DFT results

| compound | space group | system | theory | result |
|---|---|---|---|---|
| Mg6LaCu2 | P4/mmm | Au substituting for Mg (site 2 of 3), 1 in 24 | r2SCAN+SOC | density of states within about 0.4 eV of the Fermi level 0.507 states/eV per atom |
| Bi1 Mg1 Rb1 | #129 | (100) slab, thickness t = 12.4 Å | revTPSS | electron affinity 2.83 eV |